With r2SCAN+rVV10, we obtain for an unsupported w-GaN(10-10) film (P6_3mc, 6 cation layers) (2×1 cell, bare, doped with 1 Al for Ga per 33 Å² cell, dopants in the outermost cation layer) (remark: this method missed its lab check) a segregation energy from the film's middle (negative if favorable) of -0.105 eV per Al.